Calculated properties

formula; method; remark; thermochemical reaction threshold ΔE(0 K) [eV]
gas-phase dissociative ionization e⁻ + GeH(NMe2) → GeH + NMe2⁺ + 2 e⁻; B2GP-PLYP-D3(BJ)//ωB97X-D3(BJ); "not checked against measurements; a ground state's spin is unsure; the ion is taken intact, though it has a lower isomer"; 12.21
gas-phase dissociative electron attachment e⁻ + GaCl2(NMe2) → GaCl2 + NMe2⁻; ωB97M-V//ωB97X-D3(BJ); not checked against measurements; 2.66